Computed values

| Formula | Space group | System | Functional | Remark | Result | experiment |
|---|---|---|---|---|---|---|
| WCo₇ | P4/mmm, No. 123 | - | SevenNet-l3i5 (machine-learned potential) | - | C44 147.5 GPa | - |
| Pb₃Si₄Ge₇ | Cm, No. 8 | - | DFT (PBEsol) | - | density of electronic states g(E) within roughly 0.4 eV on either side of the Fermi level 0.122 states/eV per atom | - |
| B4 MgO | - | on the lattice of ZnO | DFT (PBEsol) | - | VRH shear modulus G 49.02 GPa; Hill-averaged Young's modulus 130.0 GPa; C11 198.9 GPa; C12 102.4 GPa; C13 86.41 GPa | unstrained MgO (Fm-3m): shear modulus = 131 GPa; unstrained MgO (cubic, Fm-3m): Young's modulus = 300 GPa (polycrystal, 293 K) |
| HfTiO4 | I-4m2 | +1% uniaxial strain along [001] | PET-OMAD-S (machine-learned potential) | without LO-TO splitting | highest-frequency Γ mode without LO–TO splitting 676 1/cm | - |